Simulation summary

TASK predicts that Mg4ZnS4Se in R3m has a calculated direct band gap of 4.026 eV.